| formula | symmetry | functional | calculated band gap [eV] |
|---|---|---|---|
| C6H4N4O3Zn | P21/c | HSE06 hybrid DFT | 4.2 |
| K3EuSi3O10H2 | Pnma | HSE06 hybrid DFT | 4.1 |
| AmGaO3 | P63/mmc | HSE06 hybrid DFT | 2.1 |
| GaBiSrO5 | C2/c | HSE06 hybrid DFT | 2.5 |
| CeP7 | P21/c | r2SCAN meta-GGA | 0.5 |
| C9H6O | P212121 | HSE06 hybrid DFT | 3.3 |
| LiCaPuF8 | C2 | r2SCAN meta-GGA | 1.4 |
| AuYSi3 | P2/m | r2SCAN meta-GGA | 0.0 |